Simulation summary

[r2SCAN meta-GGA] Zr2CN (space group R-3m), point defect H_i: binding energy Eb of one inserted H atom = -1.31 eV, effective volume of one added hydrogen atom = 2.5 Å³, M_tot(host cell + one H atom) − M_tot(host cell) = 0.00 μB
[r2SCAN meta-GGA] CaSrCs2Br6 (space group P21/c): cell volume per atom = 39.0 A^3/atom
[r2SCAN meta-GGA] awaruite (Ni3Fe): maximum on-site magnetic moment = 3.19 μB, magnetic polarization J = 1.43 T, abs((N_↑ − N_↓)/(N_↑ + N_↓)) at EF = 58 %, lowest energy among non-FM spin configurations, referenced to FM = 101 meV per magnetic atom [expt.: ordered moment = 3.1 μB (single crystal, for Fe, 300 K, atomically ordered, neutron scattering), saturation magnetisation = 1.265 T (300 K)]
[r2SCAN+rVV10] Al6GaSb7 (space group I-4m2): ρ_calc = 4.42 g/cc, formation energy with respect to competing phases = 1 meV atom⁻¹, E_coh = 3.45 eV atom⁻¹
[DFT (PBEsol)] BiZrPa (space group I4/mmm): E_form = -0.12 eV atom⁻¹
[r2SCAN meta-GGA] Ni2Zr3Sc3 (space group Cm): ρ_calc = 5.41 g/cc, E_coh = 5.03 eV atom⁻¹, total density of states (TDOS) at EF = 1.081 per eV per atom
[r2SCAN meta-GGA] Mn3B4 (space group Immm): maximum on-site magnetic moment = 2.47 μB, magnetic polarization J = 1.44 T, abs((N_↑ − N_↓)/(N_↑ + N_↓)) at EF = 17 %, lowest energy among non-FM spin configurations, referenced to FM = 35 meV per magnetic atom [expt.: ordered moment = 0.44 μB (orthorhombic, for Mn, 4.2 K, Mn II site)]
[r2SCAN meta-GGA] Ba4W3TeO16 (space group P-4): ρ_calc = 6.08 g/cc, formation energy with respect to competing phases = 14 meV atom⁻¹, E_coh = 5.95 eV atom⁻¹
[r2SCAN meta-GGA] (211) Cu2Ti3O surface (space group P4132): surface energy σ = 2.04 J m-2
[HSE06 hybrid DFT] ZnBi2Cl4 (space group R-3c): calculated Eg = 1.98 eV
[HSE06 hybrid DFT] TiHf29O32N18 (space group Cm): calculated Eg (direct) = 1.37 eV, calculated electronic band gap Eg with SOC included = 1.34 eV
[r2SCAN+U] CaCr2O4 (space group Pnma), neutral O vacancy, O-rich: E_f = 5.61 eV
[G0W0 with spin-orbit coupling] Bi2Ca7S10 (space group P-1): calculated Eg = 2.54 eV
[HSE06 hybrid DFT] LiSbS2 (space group Pnma): calculated Eg = 2.40 eV
[r2SCAN meta-GGA] Au3Co2Ta3 (space group P2/m) (remark: the magnetic order is undecided): maximum on-site magnetic moment = 1.74 μB, magnetic polarization J = 0.19 T, abs((N_↑ − N_↓)/(N_↑ + N_↓)) at EF = 11 %, lowest energy among non-FM spin configurations, referenced to FM = -20 meV per magnetic atom
[r2SCAN meta-GGA] Hf2SrO5 (space group Amm2), point defect Vac_O (q = 0): ΔM_tot per vacancy = 2 μB
[r2SCAN meta-GGA] Ti12NaB6O6N6 (space group P-62m): shear modulus = 68.7 GPa, elastic modulus = 174 GPa
[PBE0] W2CaSrO8 (space group C2/m): calculated Eg (direct) = 7.34 eV, ρ_calc = 4.76 g/cc, formation energy with respect to competing phases = 49 meV atom⁻¹
[derived from HSE06, and from the study of self-trapping (r2SCAN+rVV10, with the carrier's self-interaction removed), with any spin-orbit correction] GaP4N7 (space group C2/c): calculated conduction band minimum relative to the small hole polaron level, with any spin-orbit correction to Eg = 2.24 eV
[r2SCAN meta-GGA] Ta7Pb2C6 (space group P-3m1): E_form = -0.54 eV atom⁻¹
[r2SCAN meta-GGA] (001) Zr2Se3 surface (space group C2/m): surface energy σ = 0.56 J m-2
[r2SCAN meta-GGA] IrRuMgLiSi2 (space group P2221): ρ_calc = 6.39 g/cc, formation energy with respect to competing phases = 59 meV atom⁻¹, E_coh = 4.93 eV atom⁻¹, total density of states (TDOS) at EF = 0.25 per eV per atom
[DFT (PBEsol)] YBaS2 (space group R-3m): magnetic moment = 0.00 Bohr magnetons per atom
[r2SCAN meta-GGA] PtRe2C (space group P63/mmc): E_form = 0.33 eV atom⁻¹